We ran HSE06 on the B-O pair (B_Ga–O_As) in zinc blende GaAs (F-43m) (charge 0, spin 1/2, about C3v symmetry, nucleus: B with 3 As at 2.06 Å, part of the defect and with the most spin) (remark: this charge is never the stable one; in a test radical the isotropic part was over 25% off the all-electron value) and found that its a_iso(¹¹B) is 117 MHz and its ¹¹B anisotropic hyperfine constant b (A∥ = a + 2b) is 31.5 MHz.
When vanadium (V, which isn't a vacancy) on B's site in BN (F-43m) (charge 0, spin 1, about Td symmetry, nucleus: B with 4 N at 1.55 to 1.57 Å, 4.44 Å from the atom with the most spin, mean of 12 alike) is calculated with PBEsol on HSE06 geometries, the a_iso(¹¹B) is 0.20 MHz, the ¹¹B anisotropic hyperfine constant b (A∥ = a + 2b) is 0.27 MHz, the ¹¹B nuclear quadrupole coupling eQV_zz/h is -0.10 MHz and the atomic spin population (Voronoi partitioning) is 0.000 electrons.
We ran HSE06 on B on C's site next to Mg on Si's site in 4H-SiC (P63mc) (4H polytype, charge -2, spin 1/2, on the quasi-cubic site of C and the quasi-cubic site of Si, about C3v symmetry, nucleus: B with 3 Si at 1.89 to 1.90 Å and 1 Mg at 2.21 Å, part of the defect and with the most spin) (remark: in a test radical the isotropic part was over 25% off the all-electron value) and found that its a_iso(¹¹B) is 37.2 MHz and its ¹¹B anisotropic hyperfine constant b (A∥ = a + 2b) is 33.5 MHz.